Calculated properties

crystal & system & theory & remark & relative Gibbs energy of the pre-reactive complex (25 °C, separated reactants as zero) [kJ mol⁻¹] & relative Gibbs energy of TS1 (Si-F formation, 25 °C, separated reactants taken as zero) [kJ mol⁻¹] & relative Gibbs energy of intermediate 1 (adduct, 25 °C, separated reactants = 0) [kJ mol⁻¹] & ΔG(separated reactants → TS2) at 25 °C (H transfer) [kJ mol⁻¹] & G_rel of intermediate 2 (adduct, 25 °C, reference: reactants at infinite separation) [kJ mol⁻¹] & ΔG‡ for Si-F bond formation via TS3 measured from the separated reactants at 25 °C [kJ mol⁻¹] \\
\hline
the aqueous cleavage of the Si-N bond of Si(NH2)2(OH)-NHSiH3 (a cluster model of silicon nitride) by HF2⁻ with NH4⁺ & 3 further explicit waters, etchant at 1 mol/L, its parts already together, associative path & ωB97M-V/C-PCM//B3LYP-D4 & this method missed its lab check & 8.9 & 34.5 & -26.6 & -8.6 & -16.8 & 22.8 \\